| compound | symmetry | theory | result |
|---|---|---|---|
| MgTi5N6 | C2/m | DFT (r2SCAN) | field gradient Vzz (Mg) -0.09 ×10²¹ V/m²; field gradient's asymmetry (Mg) 0.36; quadrupole coupling size (Mg) 0.448 MHz; highest NQR line (Mg) 0.131 MHz |
| orthorhombic Ti1 Zn1 Zr4 | Cmmm | DFT (r2SCAN) | field gradient Vzz (Ti) -1.19 ×10²¹ V/m²; field gradient's asymmetry (Ti) 0.22; quadrupole coupling size (Ti) 7.09 MHz; highest NQR line (Ti) 1.51 MHz; field gradient Vzz (Zn) 1.40 ×10²¹ V/m²; field gradient's asymmetry (Zn) 0.17 |
| tetragonal Ge1 Se1 Y1 | I4/mmm | DFT (r2SCAN) | field gradient Vzz (Y) 3.03 ×10²¹ V/m²; field gradient's asymmetry (Y) 0.00; field gradient Vzz (Ge) -14.9 ×10²¹ V/m²; field gradient's asymmetry (Ge) 0.35; quadrupole coupling size (Ge) 70.6 MHz; highest NQR line (Ge) 11.7 MHz |
| orthorhombic As4 Ge1 Mg3 Rb2 | C222 | r²SCAN+rVV10 | field gradient Vzz (Rb) -1.95 ×10²¹ V/m²; field gradient's asymmetry (Rb) 0.89; quadrupole coupling size (Rb) 6.29 MHz; highest NQR line (Rb) 3.54 MHz; field gradient Vzz (Ge) 0.72 ×10²¹ V/m²; field gradient's asymmetry (Ge) 0.01 |
| hexagonal In3 La8 Ni1 | P63mc | DFT (r2SCAN) | field gradient Vzz (Ni) 0.69 ×10²¹ V/m²; field gradient's asymmetry (Ni) 0.00; quadrupole coupling size (Ni) 2.70 MHz; highest NQR line (Ni) 1.35 MHz; field gradient Vzz (In) -3.29 ×10²¹ V/m²; field gradient's asymmetry (In) 0.24 |
| monoclinic C3H3CuN2 | P21/c | r²SCAN+rVV10 | field gradient Vzz (Cu) 7.65 ×10²¹ V/m²; field gradient's asymmetry (Cu) 0.35; quadrupole coupling size (Cu) 40.7 MHz; highest NQR line (Cu) 20.8 MHz |
| monoclinic Ni1 O3 Pd1 | C2/c | r²SCAN+U | field gradient Vzz (Ni) 3.77 ×10²¹ V/m²; field gradient's asymmetry (Ni) 0.48; quadrupole coupling size (Ni) 14.8 MHz; highest NQR line (Ni) 7.67 MHz |
| NaLi2GdBi2 | P-3m1 | DFT (r2SCAN) | field gradient Vzz (Na) -0.185 ×10²¹ V/m²; field gradient's asymmetry (Na) 0.01; quadrupole coupling size (Na) 0.466 MHz; highest NQR line (Na) 0.233 MHz; field gradient Vzz (Li) 0.047 ×10²¹ V/m²; field gradient's asymmetry (Li) 0.01 |
| CaNiRhSi2 | I-4m2 | DFT (r2SCAN) | field gradient Vzz (Ca) -0.93 ×10²¹ V/m²; field gradient's asymmetry (Ca) 0.00; quadrupole coupling size (Ca) 0.917 MHz; highest NQR line (Ca) 0.196 MHz; field gradient Vzz (Ni) -1.04 ×10²¹ V/m²; field gradient's asymmetry (Ni) 0.00 |
| tetragonal Rh2 Sc1 Y1 | P4/mmm | DFT (r2SCAN) | field gradient Vzz (Y) -2.78 ×10²¹ V/m²; field gradient's asymmetry (Y) 0.00; field gradient Vzz (Sc) 0.07 ×10²¹ V/m²; field gradient's asymmetry (Sc) 0.00; quadrupole coupling size (Sc) 0.346 MHz; highest NQR line (Sc) 0.074 MHz |
| orthorhombic Al1 Nb2 Zn2 | Cmmm | DFT (r2SCAN) | field gradient Vzz (Nb) -10.7 ×10²¹ V/m²; field gradient's asymmetry (Nb) 0.40; quadrupole coupling size (Nb) 83.0 MHz; highest NQR line (Nb) 13.7 MHz; field gradient Vzz (Zn) 4.46 ×10²¹ V/m²; field gradient's asymmetry (Zn) 0.42 |
| AgMnO2 | Cmcm | r²SCAN+U | field gradient Vzz (O) -4.19 ×10²¹ V/m²; field gradient's asymmetry (O) 0.99; quadrupole coupling size (O) 2.59 MHz; highest NQR line (O) 0.687 MHz |
| orthorhombic Fe14 Mo1 Si1 | Cmmm | DFT (r2SCAN) | field gradient Vzz (Mo) 5.52 ×10²¹ V/m²; field gradient's asymmetry (Mo) 0.45; quadrupole coupling size (Mo) 2.94 MHz; highest NQR line (Mo) 0.849 MHz; field gradient Vzz (Si) -1.08 ×10²¹ V/m²; field gradient's asymmetry (Si) 0.67 |
| cubic P1 Rh12 Zr4 | Im-3m | DFT (r2SCAN) | field gradient Vzz (Zr) 0.83 ×10²¹ V/m²; field gradient's asymmetry (Zr) 0.00; quadrupole coupling size (Zr) 3.53 MHz; highest NQR line (Zr) 1.06 MHz; field gradient Vzz (P) 0.00 ×10²¹ V/m² |
| trigonal Ag1 Ca1 F6 Ga1 | P-31c | DFT (r2SCAN) | field gradient Vzz (Ag) 2.33 ×10²¹ V/m²; field gradient's asymmetry (Ag) 0.00; field gradient Vzz (Ca) 3.32 ×10²¹ V/m²; field gradient's asymmetry (Ca) 0.00; quadrupole coupling size (Ca) 3.28 MHz; highest NQR line (Ca) 0.702 MHz |
| tetragonal Ba2 Bi1 Co1 O6 | I4/mmm | r²SCAN+U | field gradient Vzz (Ba) -2.07 ×10²¹ V/m²; field gradient's asymmetry (Ba) 0.18; quadrupole coupling size (Ba) 11.8 MHz; highest NQR line (Ba) 5.93 MHz; field gradient Vzz (Bi) 27.6 ×10²¹ V/m²; field gradient's asymmetry (Bi) 0.07 |
| tetragonal Co1 In5 Sr1 | P4/mmm | DFT (r2SCAN) | field gradient Vzz (Sr) 1.27 ×10²¹ V/m²; field gradient's asymmetry (Sr) 0.00; quadrupole coupling size (Sr) 9.37 MHz; highest NQR line (Sr) 1.56 MHz; field gradient Vzz (Co) 0.08 ×10²¹ V/m²; field gradient's asymmetry (Co) 0.00 |
| monoclinic Au1 Mn2 N1 | P21/m | DFT (r2SCAN) | field gradient Vzz (N) -0.53 ×10²¹ V/m²; field gradient's asymmetry (N) 0.20; quadrupole coupling size (N) 0.264 MHz; highest NQR line (N) 0.211 MHz |
| monoclinic C11H14N2O2 | C2/c | r²SCAN+rVV10 | field gradient Vzz (O) -18.5 ×10²¹ V/m²; field gradient's asymmetry (O) 0.37; quadrupole coupling size (O) 11.4 MHz; highest NQR line (O) 3.34 MHz; field gradient Vzz (N) -7.69 ×10²¹ V/m²; field gradient's asymmetry (N) 0.05 |
| hexagonal Ir1 Mg3 Rh2 Sn3 | P-62m | DFT (r2SCAN) | field gradient Vzz (Sn) 12.5 ×10²¹ V/m²; field gradient's asymmetry (Sn) 0.57 |
| tetragonal Ce2 Co1 Ra1 S5 | I4/mcm | DFT (r2SCAN) | field gradient Vzz (Ra) -8.95 ×10²¹ V/m²; field gradient's asymmetry (Ra) 0.00; field gradient Vzz (Co) -4.28 ×10²¹ V/m²; field gradient's asymmetry (Co) 0.05; quadrupole coupling size (Co) 43.5 MHz; highest NQR line (Co) 9.32 MHz |
| MgRh3In2 | Cmmm | DFT (r2SCAN) | field gradient Vzz (Mg) 0.13 ×10²¹ V/m²; field gradient's asymmetry (Mg) 0.23; quadrupole coupling size (Mg) 0.611 MHz; highest NQR line (Mg) 0.181 MHz |
| hexagonal Al2 Pd3 Sc3 | P63/mcm | DFT (r2SCAN) | field gradient Vzz (Sc) 1.11 ×10²¹ V/m²; field gradient's asymmetry (Sc) 0.44; quadrupole coupling size (Sc) 5.90 MHz; highest NQR line (Sc) 1.24 MHz; field gradient Vzz (Pd) 9.49 ×10²¹ V/m²; field gradient's asymmetry (Pd) 0.27 |
| hexagonal S6 V3 W1 | P6322 | DFT (r2SCAN) | field gradient Vzz (W) -11.9 ×10²¹ V/m²; field gradient's asymmetry (W) 0.71; field gradient Vzz (S) 1.77 ×10²¹ V/m²; field gradient's asymmetry (S) 0.12; quadrupole coupling size (S) 2.98 MHz; highest NQR line (S) 1.49 MHz |
| orthorhombic Au3 Ga2 La2 | Cmcm | DFT (r2SCAN) | field gradient Vzz (Ga) 5.87 ×10²¹ V/m²; field gradient's asymmetry (Ga) 0.27; quadrupole coupling size (Ga) 24.3 MHz; highest NQR line (Ga) 12.3 MHz |
| monoclinic Ge1 S6 Si2 | C2/c | DFT (r2SCAN) | field gradient Vzz (Ge) -1.88 ×10²¹ V/m²; field gradient's asymmetry (Ge) 0.10; quadrupole coupling size (Ge) 8.92 MHz; highest NQR line (Ge) 1.48 MHz; field gradient Vzz (Si) -1.20 ×10²¹ V/m²; field gradient's asymmetry (Si) 0.81 |
| orthorhombic Cd1 Cs1 Gd1 Te3 | Cmcm | r²SCAN+rVV10 | field gradient Vzz (Cs) 2.80 ×10²¹ V/m²; field gradient's asymmetry (Cs) 0.28; quadrupole coupling size (Cs) 0.232 MHz; highest NQR line (Cs) 0.049 MHz; field gradient Vzz (Gd) 6.81 ×10²¹ V/m²; field gradient's asymmetry (Gd) 0.05 |
| monoclinic B2 Co2 Nb1 | P21/m | DFT (r2SCAN) | field gradient Vzz (Nb) 3.62 ×10²¹ V/m²; field gradient's asymmetry (Nb) 0.03; quadrupole coupling size (Nb) 28.0 MHz; highest NQR line (Nb) 4.66 MHz |
| orthorhombic Fe2 Ni1 Te2 | Ibam | r²SCAN+rVV10 | field gradient Vzz (Te) 8.95 ×10²¹ V/m²; field gradient's asymmetry (Te) 0.48 |
| orthorhombic Bi1 Li1 O4 Zn1 | Imma | DFT (r2SCAN) | field gradient Vzz (Li) -0.014 ×10²¹ V/m²; field gradient's asymmetry (Li) 0.22; quadrupole coupling size (Li) 0.014 MHz; highest NQR line (Li) 0.007 MHz; field gradient Vzz (Bi) -38.0 ×10²¹ V/m²; field gradient's asymmetry (Bi) 0.67 |
| Cs2Dy2Se3S | P3m1 | r²SCAN+rVV10 | field gradient Vzz (S) -0.75 ×10²¹ V/m²; field gradient's asymmetry (S) 0.00; quadrupole coupling size (S) 1.25 MHz; highest NQR line (S) 0.626 MHz |
| tetragonal La1 Ni1 Si1 | I41md | DFT (r2SCAN) | field gradient Vzz (La) -5.79 ×10²¹ V/m²; field gradient's asymmetry (La) 0.88; quadrupole coupling size (La) 28.8 MHz; highest NQR line (La) 5.67 MHz; field gradient Vzz (Ni) 6.25 ×10²¹ V/m²; field gradient's asymmetry (Ni) 0.27 |